- In$_{5}$P$_{2}$Sb$_{3}$ (Cm, No. 8), Sn substitutional on In (site 3 of 5), 1 out of 15: DFT (LDA) (remark: doubtful: it includes the strain energy of another functional's geometry) substitutional energy 0.70 eV
- BaScAuTe$_{3}$ (Cmcm, No. 63), S substitutional on Te (3-fold site), 1 out of 18: DFT (r2SCAN) substitutional energy -0.57 eV
- Pb$_{2}$AsI (R3m, No. 160), Sn substitutional on As, 1 out of 7: AM05 (remark: doubtful: it includes the strain energy of another functional's geometry) substitutional energy 0.73 eV
- Ta$_{4}$Al$_{2}$CN (P-3m1, No. 164), O substitutional on N, 1 out of 4: WC (remark: doubtful: it includes the strain energy of another functional's geometry) substitutional energy -0.02 eV
- Sc$_{3}$RhPt$_{3}$ (R-3, No. 148), Au substitutional on Rh (14-fold site), 1 out of 4: r2SCAN+rVV10 substitutional energy -0.16 eV
- reidite (ZrSiO4) (I41/a), K substituting for Zr, 1 in 4: r2SCAN+rVV10 substitutional energy 13.40 eV
- 1T-HfTe2 (P-3m1), Sn substituting for Te, 1 in 18: MS0 (remark: doubtful: it includes the strain energy of another functional's geometry) substitutional energy 2.32 eV
- Ru$_{6}$GeSi$_{5}$ (Pmmm, No. 47), Mn substitutional on Ru (14-fold site), 1 out of 12: DFT (r2SCAN) substitutional energy 0.93 eV